Calculations on KLaIn2I5Cl (No. 1) with PBEsol yield a bulk modulus B of 11 GPa.

With r²SCAN, we obtain for Cs3RbMg4Bi4 (I4mm) a formation energy of -0.6 eV per atom.

With MS-B86bl, we obtain for LuInV2O8 (No. 119) an electron effective mass m* of 1.88 m_0.

Calculations on InAl3Sb4 (No. 156) (+1% isotropic strain within the (11-20) plane) with HSE06 yield a strain perpendicular to the (11-20) plane of -0.598 %.

With HSE03+SOC, we obtain for K5AuO2Se (No. 123) an elastic stiffness constant C13 of 15.33 GPa, an elastic stiffness constant C33 of 65.17 GPa, an elastic stiffness constant C44 of 8.15 GPa, a Hill-averaged Poisson ratio of 0.295, a longitudinal sound velocity vl (polycrystalline) of 3.592 km s⁻¹ and a shear sound speed (polycrystalline) of 1.936 km s⁻¹.

Calculations on Ba3Pt2AuAs3 (No. 155) with PBEsol yield a formation energy of -1.0 eV per atom.

Calculations on BiRhI6 (No. 5) (under uniaxial strain of -2.25% in the [100] direction, other dimensions fixed) with r2SCANh yield a theoretical electronic band gap of 1.8 eV.

Calculations on RbScTe2 (P63/mmc) with r²SCAN yield an electron effective mass m* of 0.68 m_0.

With PBEsol, we obtain for ZnCd3Al4As4O4 (No. 1) a longitudinal sound velocity vl (polycrystalline) of 4.623 km s⁻¹, a shear sound speed (polycrystalline) of 2.148 km s⁻¹ and an elastic Debye temperature θD of 274.8 K.

Calculations on beta1-Cu3Al (Fm-3m) (+2% biaxial strain in the (111) plane) with PBEsol yield a volume of 12 Å3/atom.

With r²SCAN, we obtain for Ba2SrPbS4 (P2/m) a mean S–neighbor distance (6 nearest neighbors) of 3.110 Å.

Calculations on B2AsN (No. 115) (at 2 gigapascals) with LDA yield a volume of 9 Å3/atom.

Calculations on RuCuBi2O6 (No. 146) (at 2 gigapascals) with HSE06 (remark: not the ground state; doubtful) yield a theoretical electronic band gap of 1.0 eV.

With LDA, we obtain for GaAl4P2As3 (No. 119) (under uniaxial strain of +1.5% in the [110] direction, other dimensions fixed) a theoretical minimum direct band gap of 1.422 eV.

With PET-OMAD-S (machine-learned potential), we obtain for Mg2Pb3 (No. 166) (sheared by +3.6% between the [0001] and [11-20] axes) (remark: without LO-TO splitting) a highest Γ-point phonon frequency of 195 cm⁻¹.

Calculations on NbCrCo (No. 74) with HSE06 yield a volume of 13 Å3/atom.